DFT results

[r2SCAN+rVV10] monoclinic Pt3Se2 in P2_1/c, no. 14: volume = 18 Å³/atom
[DFT (r2SCAN)] orthorhombic H3Pr in Pmmn, no. 59: volume = 10 Å³/atom
[DFT (r2SCAN)] monoclinic Cu3RuSi3 in C2/m, no. 12: volume = 13 Å³/atom
[HSEsol] trigonal BCsFO4P in P3, no. 143: volume = 15 Å³/atom
[DFT (r2SCAN)] tetragonal BaMg4O5 in I-4, no. 82: volume = 14 Å³/atom
[DFT (r2SCAN)] Ca4Y2Mn3Al9 in P-3m1: volume = 21 Å³/atom
[DFT (r2SCAN)] tetragonal CuHgNa4O3 in P4/mmm, no. 123: volume = 15 Å³/atom
[DFT (r2SCAN)] hexagonal Fe6P4Ta in P-6m2, no. 187: volume = 12 Å³/atom
[r2SCAN+rVV10] tetragonal ordered ZnSe0.5S0.5 in P-42c, no. 112: volume = 21 Å³/atom
[r2SCAN+U+rVV10] trigonal CoF6Sb in P-3, no. 147: volume = 14 Å³/atom
[DFT (r2SCAN)] monoclinic Au5BO4 in P2/c, no. 13, nonmagnetic calculation: volume = 14 Å³/atom
[r2SCAN+rVV10] triclinic F27Ge4NO2Sc4 in P1, no. 1: volume = 12 Å³/atom
[DFT (r2SCAN)] tetragonal Tb3V in P4/mmm, no. 123: volume = 28 Å³/atom
[DFT (r2SCAN)] InGa5N4 in R3m: volume = 14 Å³/atom
[r2SCAN+U] monoclinic HfO5Ti2 in Cc, no. 9: volume = 11 Å³/atom
[r2SCAN+rVV10] monoclinic Te3W2 in C2/m, no. 12: volume = 26 Å³/atom
[r2SCAN+U] tetragonal MgNi2O4 in I4_1/amd, no. 141: volume = 10 Å³/atom
[r2SCAN+rVV10] trigonal BCo2PSe6 in P-31m, no. 162: volume = 18 Å³/atom
[r2SCAN+U] monoclinic Cs3FFeI5 in Pc, no. 7: volume = 44 Å³/atom
[r2SCAN+rVV10] CuMg3SbF5 in P21: volume = 14 Å³/atom
[DFT (r2SCAN)] tetragonal RhSiYZn in I4_1/amd, no. 141: volume = 18 Å³/atom
[r2SCAN+rVV10] monoclinic CaMoSrTe4 in P2/m, no. 10: volume = 31 Å³/atom
[r2SCAN+U+rVV10] orthorhombic CoF7Sn in Pnna, no. 52: volume = 14 Å³/atom
[r2SCAN+rVV10] rhombohedral InSbTe2 in R-3m, no. 166: volume = 31 Å³/atom
[r2SCAN+rVV10] monoclinic Ga2GeTe4 in P2_1/m, no. 11: volume = 30 Å³/atom
[DFT (r2SCAN)] triclinic In2NbO5 in P1, no. 1: volume = 14 Å³/atom
[r2SCAN+U] monoclinic CrGdMnO6Sr in P2_1, no. 4: volume = 11 Å³/atom
[r2SCAN+rVV10] rhombohedral ArSe2 in R-3, no. 148: volume = 41 Å³/atom
[r2SCAN+U] AgV2O5 in Pnma: volume = 13 Å³/atom
[r2SCAN+rVV10] monoclinic O3SScTa in C2/m, no. 12: volume = 13 Å³/atom
[DFT (r2SCAN)] hexagonal Hf2NSc in P6_3/mmc, no. 194: volume = 17 Å³/atom
[DFT (r2SCAN)] hexagonal Al3Ge2Sr in P-6m2, no. 187: volume = 23 Å³/atom